DFT results

intermediate species in Sc–N bond rupture via F⁻ attack on ScCl2(H2O)-NHSc(OH)2(H2O) (a molecular model of ScN) in aqueous medium, 3 further explicit waters, etchant at 1 mol/L, a path on which the metal first binds the new group; at this point: with the bond whole and a new group other than water on the metal by ωB97M-V/SMD//B3LYP-D4 => Sc-N Wiberg bond order (bond to the leaving group) 0.45, intrinsic atomic orbital charge on the central Sc 1.18 e, intrinsic atomic orbital charge on the leaving N -1.00 e, Sc-F Wiberg bond order (new bond) 0.63